DFT results

compound	symmetry	case	functional	result	expt.
ScCuSnS3	P21/m, monoclinic	Zn_Cu, 1 out of 6	DFT (r2SCAN)	length of lattice vector a 3.844 Å; unit-cell edge length b 9.809 Å; cell length c 6.718 Å; average distance from the impurity site to the 4 nearest atoms 2.318 Å; volume change per atom 1.333 %	-
V3Sn	P4/mmm, tetragonal	Pb_Sn, 1 out of 8	DFT (r2SCAN)	length of lattice vector a 4.137 Å; cell length c 3.537 Å; average distance from the impurity site to the 12 nearest atoms 2.808 Å; volume change per atom 0.491 %	-
NdAl3B4O12	R32, rhombohedral	-	DFT (PBEsol)	length of lattice vector a 9.344 Å; cell length c 7.278 Å	a = 9.342 Å (huntite)
Y6BiP2Te3	P-1, triclinic	Sc_Y (next to 1 Bi, 2 P and 3 Te), 1 out of 18	DFT (PBEsol)	length of lattice vector a 4.145 Å; unit-cell edge length b 8.507 Å; cell length c 9.430 Å; average distance from the impurity site to the 6 nearest atoms 2.945 Å; volume change per atom -0.671 %	-